First-principles data

Within LDA against the same mixture, K₂Nb₂Si₃O₁₂ (P2₁3) (compare: mixture) is found to have an energy in LDA above the mixture of its competing phases of 15 meV per atom.
SbTeI (C2/m) was studied in hybrid DFT (HSE06), where its computed least direct gap equals 1.51 eV.